rev-vdW-DF2//r²SCAN+rVV10 run on β-Si3N4(0001) with surface group densities of 6.0 nm⁻² (OH) and 6.0 nm⁻² (NH), reaction Ru(PhEt)(Et-chd) → Ru(PhEt)* + Et-chd (Ru(PhEt)(Et-chd) = (1-ethyl-1,4-cyclohexadiene)(ethylbenzene)ruthenium), 1.50 nm² of surface per supercell (remark: r2SCAN+rVV10 missed its lab check on barriers; a lower path may exist; from a constrained structure, not a true saddle; the slab has a lower form) finished: activation barrier (from the adsorbed state) = 2.95 eV, transition-state energy (relative to the separated reactants) = 2.19 eV
HSE run on cation-codoped polar orthorhombic Hf0.5Zr0.5O2 containing Sc (6.25% of cation sites) and W (3.12% of cation sites), zero stress, one Zr15Hf14Sc2WO64 special quasirandom structure (SQS) (remark: not checked against measurements) finished: lattice constant a = 5.256 Å, lattice constant b = 5.035 Å, lattice constant c = 5.068 Å
transition-state theory on r²SCAN+rVV10 (no better than guessing on published processes) run on uncovered Cu(111) compared with a SiOCH surrogate, methylated amorphous SiO2 carrying 2.8 Si-bound CH3 and 1.4 OH per nm², initial uptake of RuO4 after the inhibitor butylphosphonic acid (100 Pa; a full layer wherever it stays), P_prec = 10 Pa (remark: this method missed its lab check on sticking probabilities; first steps on ideal surfaces, not a film's selectivity; one patch of a glass that a learned potential made; the slab may have a lower form; this approach missed its lab check on selectivity; uptake on Cu(111) may be too low; uptake on SiOCH may be too low) finished: log10 of the uptake rate on Cu(111) over that on SiOCH (150 °C) = -0.2, log10 of the uptake rate on Cu(111) over that on SiOCH (250 °C) = -0.3, log10 of the uptake rate on Cu(111) over that on SiOCH (350 °C) = -0.4
RPBE run on a Si dangling bond (backed by three O) near the interface of SiO2 on Si0.75Ge0.25(001) strained to Si, 3.6 Å into the amorphous SiO2 from interface 2, total charge 0, reaction: Si• + HCl → Si-Cl + H (remark: one path at one site in one model; the released atom ends up bonded, not free; an end point may not be fully relaxed; more than one step, with one saddle converged; not checked against measurements) finished: reverse barrier = 1.55 eV
LAK on r²SCAN geometries run on amorphous In-Ga-Zn oxide (In:Ga:Zn = 2:1:3), In atom (bonded to 6 O at 2.12 to 2.35 Å), defect-free, quenched sample 1 (remark: such values missed their lab check, which had only other elements; a learned potential made the glass) finished: quadrupole coupling C_Q of ¹¹⁵In = 223 MHz
PBEsol on r²SCAN+rVV10 geometries run on Ruddlesden-Popper Sr3Ti2O7, (001) film at +1% biaxial strain, space group I4/mmm, the ideal Ruddlesden-Popper cell's axes a ≤ b (remark: not checked against measurements) finished: mean Born effective charge of O along a = -3.03 e, mean Born effective charge of O along b = -3.03 e, mean Born effective charge of O along c = -2.85 e
HSE06 (partly with r²SCAN force constants) + T-matrix and Boltzmann transport run on GaN, Ga-site Ta, defect charge +2, conc. 1E20 cm-3, w/o free-carrier scattering, directional avg. (remark: the same calculation in r2SCAN missed its lab check on dopants that give free carriers; the defect's scattering is probably a little low; from a small supercell, whose images affect the defect strongly) finished: lattice thermal conductivity at 300 K (with only the defect's force-constant change) = 164 W/(m K)
rev-vdW-DF2//r²SCAN+rVV10 run on Mo(110) with 3.6 I per nm² on its terrace, etch step *MoI3 + *I → MoI4(g) (the Mo is an adatom, and takes I from the terrace), 1.12 nm² cell (remark: not checked against measurements) finished: reaction energy (to the adsorbed products, before desorption) = -0.04 eV
r²SCAN+rVV10 run on SiOCH model surface of methylated a-SiO2 (2.8 Si-CH3/nm², 1.4 OH/nm²), reaction O-H* + TiCl4 → O-TiCl3* + HCl, 1.45 nm² of surface per supercell (remark: one patch of a glass that a learned potential made; the slab may have a lower form) finished: Bader charge of the reacting H atom at the transition state = 0.52 e, Bader charge of the reacting Ti atom at the transition state = 2.11 e, Bader charge of the reacting Cl atom at the transition state = -0.56 e
r²SCAN+rVV10 run on Pca2₁ HfO2 with 3.12% Mg on cation sites, compensated by vacancies on 1.56% of O sites, (111)-oriented film, ε = -2% (biaxial), one Hf31MgO63 special quasirandom structure, monodomain, x1 along the long cell axis, x3 along P referenced to fluorite (remark: not checked against measurements) finished: piezoelectric constant e33 = -1.61 C/m², piezoelectric constant e31 = -1.10 C/m², piezoelectric constant e32 = -1.46 C/m², piezoelectric constant e15 = -0.15 C/m², piezoelectric constant e24 = 0.65 C/m²
r²SCAN+rVV10 run on single Sb atom on freestanding 1T-ZrS2 monolayer with one S vacancy in the top S layer, at its adsorption site for approach from above, sheet supercell of 47 atoms finished: highest filled level relative to the vacuum (on the atom's side) = -5.85 eV, lowest empty level relative to the vacuum (on the atom's side) = -5.43 eV
one-shot HSE06 on r²SCAN+rVV10 orbitals and geometries run on a free-standing (011) film of 8 cation layers cut from monoclinic (P21/c) ZrO2, with 1 × (O replaced by 2 F) on each face per 38 Å² cell (remark: not checked against measurements; the k-mesh can miss a band edge) finished: ionisation energy (mean of both faces) = 8.95 eV, electron affinity (mean of both faces) = 3.51 eV, theoretical band gap (counting any surface states) = 5.44 eV
r²SCAN + T-matrix and Boltzmann transport run on GaAs, As-site Sb, electrically neutral, 1x10^20 defects/cc (remark: this method missed its lab check) finished: lattice thermal conductivity at 300 K (with only the defect's mass change) = 37.4 W/(m K), lattice thermal conductivity at 300 K (with only the defect's force-constant change) = 40.1 W/(m K)
PBE0-D3(BJ) run on gaseous SbCl2(NCO) finished: Sb-Cl distance (centre to ligand) = 2.341 Å, Sb-N distance (centre to ligand) = 2.011 Å, intrinsic atomic orbital charge on the central Sb = 1.18 e, Bader charge on the central Sb = 1.70 e
LC-ωPBE-D3(BJ)/SMD//B3LYP-D4 run on the aqueous oxidation of the Ge-Ge bond of GeH2(OH)-GeH3 (a cluster model of germanium) by HO2⁻, 3 further explicit waters, etchant at 1 mol/L, one-step oxidation (remark: this method missed its lab check; ωB97M-V's barriers for Ge and SiGe are far above those from measured etch rates) finished: Gibbs energy barrier at 25 °C (largest rise from the reactants or any minimum reached first) = 112.2 kJ/mol, log10 of the Eyring rate per bond in s⁻¹ (25 °C, 1 mol/L of etchant) = -6.9
r²SCAN+rVV10 run on Nb(110) with 3.3 Cl/nm² on the terrace, etch step *NbCl4 + *Cl → NbCl5(g) (the Nb is an adatom, and takes Cl from the terrace), periodic surface cell, 1.23 nm² in area finished: zero-point correction to the reaction energy (to the separated products) = -0.02 eV
r²SCAN+rVV10 run on initially clean (10-10) facet of wurtzite-phase ZnO with HBr adsorbed to an areal density of 3.0 × 10¹⁴ cm⁻², periodic surface cell, 1.34 nm² in area finished: mean Bader charge before the modification (surface O bonded to 1 H of the added atoms) = -1.24 e, mean Bader charge after the modification (surface O bonded to 1 H of the added atoms) = -1.25 e, mean length of the intact back bonds to Zn before the modification (surface O bonded to 1 H of the added atoms) = 1.885 Å, mean length of the intact back bonds to Zn after the modification (surface O bonded to 1 H of the added atoms) = 2.042 Å
CCSD(T)//ωB97X-D3(BJ) run on gaseous SnMe2(SiH3), name: dimethyl(silyl)tin (remark: not checked against measurements) finished: vertical ionization energy = 7.26 eV, adiabatic ionization energy = 6.47 eV, vertical electron affinity = 1.23 eV, adiabatic electron affinity = 1.95 eV, anion vertical detachment energy = 2.45 eV
r²SCAN run on GaAs (F-43m) with Ge replacing 3.7% of the Ga atoms (8.1×10²⁰ cm⁻³), neutral dopants in a periodic supercell, undoped r2SCAN lattice parameters, without SOC (remark: not checked against measurements; its carriers are neither clearly free nor bound) finished: energy of the conduction valley at L relative to the band edge (undoped host) = 0.410 eV
rev-vdW-DF2 on r²SCAN+rVV10 geometries run on organosilicate glass (SiCOH) with CH3/Si = 1/3 (Si30C10O55H30 model), reaction Si-CH3 + NH3 → Si-NH2 + CH4 of one molecule with one Si-CH3 bond, 1.83 Å bond selected for a low-energy activated complex, first shell of 3 O and 1 C for the attacked Si, 3 H and 1 Si for the leaving C, Si–C–neighbor angles 110°, 111°, 112° (remark: barely checked against measurements; the glass is a bond-switching model; probably about 0.2 eV too low, to judge by coupled cluster on molecules) finished: transition-state energy (relative to the free gas and the empty glass) = 1.88 eV, activation barrier (from the molecule's lowest state beside the bond) = 1.72 eV
ωB97M-V/SMD//B3LYP-D4 run on the aqueous cleavage of the In-P bond of In(OH)2(H2O)-PH2 (a cluster model of InP) by HF2⁻, 3 further explicit waters, etchant at 1 mol/L, a path on which the metal first binds the new group (remark: this method missed its lab check; the change with temperature is unreliable; the metal has fewer neighbors than in many solids, so may react far more easily than its film; the metal may hold too few waters; ωB97M-V's barriers on metals are below measured ones) finished: Gibbs energy barrier at 80 °C (largest rise from the reactants or any minimum reached first, even off the path) = 79.7 kJ/mol, log10 of the Eyring rate per bond in s⁻¹ (80 °C, 1 mol/L of etchant) = 1.1
scalar-relativistic ωB97M-V run on an isolated pair of neutral Mo and Lu atoms, lowest electronic state found, relative to the separate atoms (remark: not checked against measurements) finished: interaction energy (0.8 Å apart) = 585.3 eV, interaction energy (0.9 Å apart) = 348.2 eV, interaction energy (1 Å apart) = 209.0 eV, interaction energy (1.1 Å apart) = 127.3 eV, interaction energy (1.2 Å apart) = 78.48 eV, interaction energy (1.3 Å apart) = 48.58 eV
r²SCAN+rVV10 run on defective WZ ZnO with an uncompensated vacancy fraction of 4.17% on the O sublattice, zero stress, Zn48O46 supercell, lowest-energy unconstrained polarization switching path found for 48 formula units (remark: not checked against measurements) finished: switching barrier = 62.2 meV per formula unit
DD-RSH-CAM run on rutile TiO2 in P42/mnm, Ru on Ti's site (remark: less sure for a partly filled d or f shell; a charge may not be stable) finished: transition level above valence band (+3/+2) = 0.85 eV, transition level below conduction band (+3/+2) = 3.22 eV, transition level above valence band (+2/+1) = 0.88 eV, transition level below conduction band (+2/+1) = 3.20 eV
PBE0-D3(BJ)//ωB97X-D3(BJ) run on the gas-phase dissociative ionization e⁻ + TiFCl2 → TiFCl⁺ + Cl + 2 e⁻ (remark: not checked against measurements; an electronic state is unsure) finished: thermochemical threshold energy at 0 K = 12.60 eV
HSE06 on r²SCAN+rVV10 geometries run on 180° DW on (11-20) in wurtzite-type ZnS, armchair polarity inversion boundary (remark: not checked against measurements) finished: wall energy = 161.2 mJ/m², barrier for the whole wall to move one step = 127.8 mJ/m²
ωB97M-V/SMD//B3LYP-D4 run on the first transition state in the aqueous cleavage of the Si-Si bond of Si(OH)3-SiH3 (a cluster model of silicon) by water, 4 further explicit waters, in pure water, associative path; at this point: Si-O forms finished: Si-Si Wiberg bond order (bond to the leaving group) = 0.90, intrinsic atomic orbital charge on the central Si = 1.52 e, intrinsic atomic orbital charge on the leaving Si = 0.30 e, Si-O Wiberg bond order (forming bond) = 0.23
PBEsol ΔSCF on r²SCAN+rVV10 geometries run on hydroxylated α-Al2O3(0001), with 15.3 bridging OH per nm², surface O atom (bonded to Al, and to Mo of the adsorbate; 0.6 Å above the adsorbate-free surface's top heavy atom) beside the adsorbed product of the step O-H* + MoF6 → O-MoF5* + HF, coverage 0.73 per nm² (remark: its lab check passed, but had no case like this; the product may have lower forms; less sure, as electrons probably drifted into a level that the hole pulls down) finished: core-level O 1s binding energy (from the vacuum level of the adsorbate-free surface, calibrated to one measured line) = 535.97 eV, core-level O 1s binding-energy shift (relative to the substrate's own line) = 1.63 eV
HSE06 on r²SCAN geometries run on amorphous In-Ga-Zn oxide (In:Ga:Zn = 5:1:6), In atom (bonded to 4 O; to 5 O without the defect; 2.40 Å from the defect) at an O vacancy (charge 0; the missing O was bonded to 1 In, 1 Ga and 1 Zn; nearest metals Ga at 1.5 Å, Zn at 1.7 Å, In at 2.4 Å, Zn at 3.2 Å and In at 3.7 Å) (remark: such values missed their lab check, which had only other elements; a learned potential made the glass) finished: quadrupole coupling C_Q of ¹¹⁵In = -299 MHz
PBEsol on HSE06 geometries run on monoclinic HfO2 in P21/c, Mo on Hf's site, charge +1, spin 1/2, about C1 symmetry, nucleus: O with 1 Mo at 2.09 Å and 3 Hf at 2.19 to 2.30 Å, 2.09 Å from the atom with the most spin finished: isotropic ¹⁷O hyperfine coupling a = 1.02 MHz, axial ¹⁷O hyperfine coupling b (A∥ = a + 2b) = -5.69 MHz, quadrupole coupling eQVzz/h of ¹⁷O = -2.66 MHz, net spin on the atom (in its Voronoi cell) = 0.038 electrons
LAK on r²SCAN geometries run on amorphous In-Ga-Zn oxide (In:Ga:Zn = 1:3:2), O atom (bonded to 1 In, 1 Ga and 1 Zn; 3.05 Å from the defect) at an O vacancy (charge +2; the missing O was bonded to 1 In, 1 Ga and 1 Zn; nearest metals Zn at 2.4 Å, In at 2.5 Å, Ga at 2.8 Å, Zn at 3.1 Å and Zn at 3.3 Å) (remark: such values missed their lab check; a learned potential made the glass) finished: quadrupole coupling C_Q of ¹⁷O = 4.52 MHz
r²SCAN run on glassy InGaZnO4, O atom (bonded to 1 In, 1 Ga and 2 Zn; to 1 In, 1 Ga and 1 Zn without the defect; 2.52 Å from the defect) at an O vacancy holding one H (charge +1; as H on metal; the missing O was bonded to 3 In and 1 Zn; nearest metals Zn at 2.1 Å, In at 2.1 Å, In at 2.6 Å, In at 2.8 Å and Ga at 3.0 Å) (remark: such values missed their lab check; a learned potential made the glass; the structure isn't a minimum in HSE06) finished: quadrupole coupling C_Q of ¹⁷O = 2.78 MHz, field-gradient asymmetry η = 0.29